Calculated properties

Hg0.4375Zn0.5625S/Zn0.5Cd0.125Mg0.375S0.75Se0.125Te0.125 on GaAs(110) | HSE06 + SOC | electron barrier from Hg0.4375Zn0.5625S into Zn0.5Cd0.125Mg0.375S0.75Se0.125Te0.125: 0.955 eV | hole barrier from Hg0.4375Zn0.5625S into Zn0.5Cd0.125Mg0.375S0.75Se0.125Te0.125: 0.0125 eV | theoretical energy gap of Hg0.4375Zn0.5625S: 1.69 eV | theoretical energy gap of Zn0.5Cd0.125Mg0.375S0.75Se0.125Te0.125: 2.66 eV